Within r2SCAN, the (110) WMo2Ni3Pd3 surface (Pmmn, orthorhombic) (no spin) is found to have a specific surface energy of 2.1 J/m².
Within r2SCAN, CoPdPt2 (R3m, rhombohedral) is found to have a ρ of 16.12 g cm⁻³, an E_hull (compound itself excluded from the hull) of 87 meV atom⁻¹, a cohesive energy of the solid of 5.09 eV per atom and a D(EF) of 0.86 per eV per atom.